Simulation summary

Q: What does PBE0-D3(BJ) give for gaseous GeCl4(NH2Me)?
A: The min. d(Ge-Cl) (central atom–ligand) is 2.164 Å, the d_max(Ge-Cl), center to ligand is 2.184 Å, the d_Ge-N (central atom-ligand bond) is 2.199 Å, the intrinsic atomic orbital charge on the central Ge is 1.02 e and the QTAIM atomic charge q(Ge) at the central atom is 2.01 e.

Task: estimate the ωB97X-D3(BJ) result for gaseous GeCl3(acac)⁻ (doublet, anion of: (acetylacetonato)trichlorogermane).
Answer: center-to-ligand d_min(Ge–Cl) 2.198 Å, maximum Ge–Cl distance (central atom to ligand) 2.266 Å, center-to-ligand d_min(Ge–O) 1.808 Å, maximum Ge–O distance (central atom to ligand) 1.859 Å, smallest ∠(Cl–Ge–Cl) 90 degrees and largest angle subtended at Ge by two Cl atoms 120 degrees

Q: What does ωB97X-D3(BJ) give for gaseous GeCl2(PMe3)⁻ (doublet, anion of: dichloro(trimethylphosphine)germanium)?
A: The center-to-ligand d_min(Ge–Cl) is 2.504 Å, the maximum Ge–Cl distance (central atom to ligand) is 2.841 Å, the Ge–P distance is 2.414 Å, the bond angle ∠(Cl–Ge–Cl) is 161 degrees, the minimum Cl-Ge-P angle is 74 degrees and the θ_max(Cl–Ge–P) is 88 degrees.